r²SCAN+rVV10 predicts that the Sb_Se defect (3-fold site) in rhombohedral CdPbSe2 in R3m (1 out of 14) has a ΔE_sub of 2.26 eV.

r2SCAN predicts that the Rh_Cu defect in stannite ZnCu2GeS4 in I-42m (1 out of 8) has a ΔE_sub of 1.61 eV.

BEEF-vdW predicts that the C_P defect in rhombohedral Rh4SiP in R-3m (1 out of 4) has a ΔE_sub of 4.02 eV.

mBEEF gives S substituting for Se (site 3 of 3) in SbSe in P-3m1 (1 in 24) (remark: doubtful: it includes the strain energy of another functional's geometry) a ΔE_sub of 0.02 eV.